Calculated properties

r2SCAN+rVV10 predicts that the neutral Zn vacancy (V_Zn) in AgCuZnGeTe4 (I-4, tetragonal) has a change in net magnetic moment per vacancy of 0.00 Bohr magnetons.
r²SCAN predicts that the neutral Sr vacancy (V_Sr) in SrAgSn (Pnma, orthorhombic) has a change in net magnetic moment per vacancy of 0.00 Bohr magnetons.
r2SCAN+rVV10 gives the neutral Se vacancy (V_Se) in InSbSe (C2/m, monoclinic) a change in net magnetic moment per vacancy of 0.00 Bohr magnetons.
r2SCAN+rVV10 predicts that a neutral S vacancy in IrS4 (P21/m) has a change in net magnetic moment per vacancy of 0.00 Bohr magnetons.
r²SCAN gives the neutral Mg vacancy (V_Mg) in MgIrGe (Pnma, orthorhombic) a change in net magnetic moment per vacancy of 0.00 Bohr magnetons.
r²SCAN gives the neutral C vacancy (V_C) in ScCoC2 (P4/nmm, tetragonal) a change in net magnetic moment per vacancy of 0.00 Bohr magnetons.
r²SCAN predicts that a neutral N vacancy in Sc2Zr4N3 (P42/mnm) has a change in net magnetic moment per vacancy of 0.00 Bohr magnetons.
r²SCAN predicts that the neutral N vacancy (V_N) in orthorhombic LiMgN has a change in net magnetic moment per vacancy of 0.75 Bohr magnetons.
r²SCAN gives the neutral O vacancy (V_O) in PbIn2O5 (Cmcm, orthorhombic) a change in net magnetic moment per vacancy of 0.00 Bohr magnetons.
r²SCAN gives a neutral Co vacancy in FeCo5 (P-3m1) a change in net magnetic moment per vacancy of -1.87 Bohr magnetons.
r²SCAN predicts that the neutral Ni vacancy (V_Ni) in ZrNiSn half-Heusler has a change in net magnetic moment per vacancy of 0.00 Bohr magnetons.
r2SCAN+U predicts that the neutral O vacancy (V_O) in Ca2TiWO6 (P21/c, monoclinic) has a change in net magnetic moment per vacancy of 0.00 Bohr magnetons.